DFT results

formula & space group & case & experiment & method & result \\
\hline
MgCrNb2O6 & R3 & - & - & r2SCAN & ρ$_{calc}$ 5.44 g/cm^3; formation energy with respect to competing phases 188 meV/atom; E$_{coh}$ 6.05 eV atom⁻¹; total density of states (TDOS) at E$_{F}$ 0.35 per eV per atom \\
Fe3CuN & Pm-3m & - & - & r2SCAN & ρ$_{calc}$ 7.51 g/cm^3; formation energy with respect to competing phases 67 meV/atom; E$_{coh}$ 4.54 eV atom⁻¹; total density of states (TDOS) at E$_{F}$ 0.63 per eV per atom \\
FeCl2·2H2O & C2/m & - & density 2.358 g/cm³ & r²SCAN+rVV10 & ρ$_{calc}$ 2.52 g/cm^3; formation energy with respect to competing phases -11 meV/atom; E$_{coh}$ 3.63 eV atom⁻¹ \\
KIr$_{4}$B$_{4}$ & P4$_{2}$/n & - & - & r2SCAN & ρ$_{calc}$ 12.19 g/cm^3; E$_{coh}$ 6.31 eV atom⁻¹; total density of states (TDOS) at E$_{F}$ 0.315 per eV per atom \\
FeNbF$_{6}$ & P$\bar{1}$ & - & - & r²SCAN+U & ρ$_{calc}$ 3.82 g/cm^3; formation energy with respect to competing phases 2 meV/atom \\
Li$_{2}$CoO$_{3}$ & C2/m & - & - & r²SCAN+U & ρ$_{calc}$ 4.20 g/cm^3; formation energy with respect to competing phases -10 meV/atom \\
Ba$_{8}$Bi$_{4}$H$_{2}$O & I4/mmm & - & - & r²SCAN+rVV10 & ρ$_{calc}$ 6.21 g/cm^3; formation energy with respect to competing phases 6 meV/atom; E$_{coh}$ 3.73 eV atom⁻¹ \\
CrNiB & Cmcm & NM calculation & - & r2SCAN & ρ$_{calc}$ 7.48 g/cm^3; E$_{coh}$ 4.98 eV atom⁻¹; total density of states (TDOS) at E$_{F}$ 0.766 per eV per atom \\
KLiPdS$_{2}$ & C2/m & - & - & r²SCAN+rVV10 & ρ$_{calc}$ 3.50 g/cm^3; formation energy with respect to competing phases 94 meV/atom; E$_{coh}$ 3.63 eV atom⁻¹ \\
PrMnGeO$_{5}$ & P$\bar{1}$ & - & - & r²SCAN+U & ρ$_{calc}$ 5.76 g/cm^3; formation energy with respect to competing phases -7 meV/atom \\
LiVSb$_{2}$O$_{7}$ & P$\bar{1}$ & - & - & r²SCAN+U & ρ$_{calc}$ 5.49 g/cm^3 \\
chromic arsenite & P6$_{3}$mc & - & - & r²SCAN+U & ρ$_{calc}$ 4.45 g/cm^3; formation energy with respect to competing phases 77 meV/atom \\